crystal & method & remark & wetting angle [°] \\
\hline
Ir(111) on a TaN(001) (rock salt type) substrate & r2SCAN+rVV10 & this method failed its lab check & 57 \\